First-principles data

r2SCAN+U+rVV10 gives Gd3CuO6 [R-3] a mass density of 7.61 g/cm3 and a formation energy with respect to competing phases of 108 meV/atom.